Within ωB97X-D3(BJ), gaseous In(OH)(Me-amd)2⁻ (doublet, rearranged, anion of: bis(N,N'-dimethylacetamidinato)(hydroxo)indium) is found to have a Hirshfeld charge on In of 0.38 e and an In Hirshfeld spin population of 0.70.